Calculated properties

Calculations on He hopping between interstitial positions in titanium monosilicide (Pnma, #62) (at the highest saddle for diffusion along [010], He next to 2 Ti and 2 Si) with r2SCAN yield a ħω of He (softer of two modes perpendicular to the path, fixed host) of 85 meV and a ħω of He (stiffer of two modes perpendicular to the path, fixed host) of 105 meV. With r2SCAN, we obtain for He bound to the Nb vacancy in niobium trialuminide (I4/mmm, #139) (He next to 12 Al) a lowest of the three local vibrational mode energies of He (host atoms fixed) of 52 meV, a He vibrational energy ħω (middle of three modes, frozen host lattice) of 52 meV and a highest He vibrational frequency ħω in the rigid-lattice approximation of 56 meV. With r2SCAN, we obtain for He hopping between interstitial positions in elemental tantalum (P4_2/mnm, #136) (at the highest saddle for diffusion in three dimensions, He next to 3 Ta) a ħω of He (softer of two modes perpendicular to the path, fixed host) of 81 meV and a ħω of He (stiffer of two modes perpendicular to the path, fixed host) of 101 meV.